Crystal  Space group  Theory  Largest atomic moment [μB]  Magnetisation [T]  Lead of parallel spins over the best other order [meV per magnetic atom]  observed
Cr2S3  C2/m, no. 12  r²SCAN  2.80  0.00  -20.4  Cr2S3 (β, R-3): ordered moment = 1.82 μB (for Cr, 4.2 K, Cr III site)
CaO6  Ccce, no. 68  r²SCAN  0.32  0.00  -3.3  -